Crystal, Symmetry, Case, experiment, Functional, Remark, Result
Cu4TiTe4, P-43m, -, -, r2SCAN+rVV10, -, cell volume per atom 23 Å3/atom
orthorhombic BaTiO₂(O₂), Pna2₁, -, -, r2SCAN, -, ρ 4.29 g/cm³; energy relative to the most stable decomposition products 134 meV per atom; cohesion energy 5.71 eV/atom
Zn2Sn5P8, P-42m, -, -, DD-RSH-CAM with spin-orbit coupling, -, calculated energy by which the lowest direct gap exceeds the band gap with the DD-RSH-CAM functional 0.00 eV
triclinic PbMn₃InAl₇Te₁₆, P1, -, -, HSE06, -, calculated minimum direct band gap 1.74 eV; ρ 4.86 g/cm³; energy relative to the most stable decomposition products 37 meV per atom
Cs4Ca3I10, I4/mmm, -, -, r2SCAN+rVV10, -, ρ 3.98 g/cm³; energy relative to the most stable decomposition products 26 meV per atom; cohesion energy 3.25 eV/atom
monoclinic YZnF₅, C2/c, -, -, r2SCAN, -, hole self-trapping energy 1.19 eV; energy of the self-trapped hole level above the valence band maximum 2.84 eV
tetragonal Be₂GeTe₄(101) slab, I4̄2m, -, -, r2SCAN+rVV10, -, ionisation energy 5.3 eV
cubic Ti₃SnO, Pm3̄m, -, -, r2SCAN+rVV10, -, maximum on-site magnetic moment 0.61 μ_B; saturation magnetization 0.51 T; absolute spin polarisation at the Fermi level 12 %; energy of the lowest non-ferromagnetic order relative to the ferromagnetic state 29 meV per magnetic atom
triclinic TlBO₂ (thallium metaborate), P1̄, -, -, r2SCAN, -, calculated minimum direct band gap 3.25 eV
Ti2Ru2PtTe, I4/mmm, "(001) surface, slab: large", -, RPBE, -, hydrogen adsorption energy calculated with the RPBE functional 0.06 eV; OOH adsorption energy (RPBE) 4.43 eV; energy of adsorption of H minus that of OOH using the Hammer–Hansen–Nørskov revised PBE (RPBE) functional -4.37 eV
triclinic NaSi₃BO₈(100) slab, P1̄, -, -, r2SCAN+rVV10, -, IE (semilocal DFT) 7.75 eV; electron affinity (semilocal DFT) 1.77 eV
monoclinic ScHf₅C₆, C2/m, -, -, r2SCAN, -, formation enthalpy -1.0 eV/atom
triclinic Ca₃Ge₇Si₅O₂₇, P1, -, -, HSE06, -, formation enthalpy -2.3 eV/atom
tetragonal Cs₂CdSnO₄, I4̄, -, -, r2SCAN, -, calculated E_gap 2.5 eV
rhombohedral Hf₅CN₄, R3̄m, -, -, HSE06, -, calculated E_gap 0.0 eV
hexagonal Ni₂Sn(101̄2) slab, P6₃/mmc, spin-restricted, -, r2SCAN, -, work function 4.4 eV
monoclinic Sr₂HfTiO₆, Pc, -, -, HSE06, -, formation enthalpy -3.4 eV/atom
monoclinic Cs₂KHgInTeS₃, P2₁/c, S monovacancy, -, the study of a defect in HSE06 (with r2SCAN's lattice and size correction), -, "HSE06 donor ionization energy 1.68 eV; HSE06-calculated depth of the deepest anion vacancy defect level, measured from the nearer of the VBM and CBM 0.79 eV"
Mg4Zn3O7, I4/mmm, -, -, r2SCAN, -, net magnetic moment μ 0.0 μB per atom
cubic Y₃Ni₁₁(110) slab, Fm3̄m, -, -, r2SCAN, -, work function 3.3 eV
tetragonal Li₂CaC₃, I4/mmm, -, -, r2SCAN, -, formation enthalpy -0.2 eV/atom
monoclinic MnSnSi₂O₆, C2/c, -, -, r2SCAN+U, -, formation enthalpy -2.5 eV/atom
trigonal Ta₃In₂C₂, P3̄m1, -, -, r2SCAN, -, shear modulus 98 GPa; Young's modulus 247 GPa
orthorhombic Sr₂₃HgSi₈O₄₀, Pmm2, -, -, r2SCAN, -, cell volume per atom 14 Å3/atom
BiCuS2, P3m1, -, "BiCuS2 (Pnma): band gap = 1.65 eV (approximate value), band gap = 1.65 eV", HSE06, -, calculated minimum direct band gap 1.04 eV; calculated E_gap with SO coupling 0.47 eV
orthorhombic TlErZnS₃(010) slab, Cmcm, -, -, "HSE06, with the vacuum from r2SCAN+rVV10", 4f levels left out, HSE06 ionization potential of the most stable surface 4.94 eV
trigonal Y₄Rh₃O₄(OH)₂Se₂S₂, P3̄m1, -, -, r2SCAN+D4, -, bulk modulus B_0 100 GPa
tetragonal MgMnSi, P4/nmm, -, -, r2SCAN, -, ρ 3.56 g/cm³; energy relative to the most stable decomposition products 33 meV per atom; cohesion energy 3.45 eV/atom; N(E_F) 0.39 per eV per atom
Al3PSe3, Pmm2, -, -, r2SCAN+rVV10, -, shear modulus 29 GPa; Young's modulus 74 GPa
tetragonal Li₁₀Mg₄O₉(301) slab, P4₂/nmc, -, -, r2SCAN, -, "molecular H₂ adsorption energy (DFT, r2SCAN) -0.08 eV"
ordered inverse spinel magnesium orthostannate, P4₁22, -, Mg2SnO4 (Fd-3m): density = 4.74 g/cm³, r2SCAN+rVV10, -, ρ 4.80 g/cm³; energy relative to the most stable decomposition products -1 meV per atom; cohesion energy 5.21 eV/atom
GdAsO4, P4/nbm, -, -, r2SCAN, -, formation enthalpy -2.5 eV/atom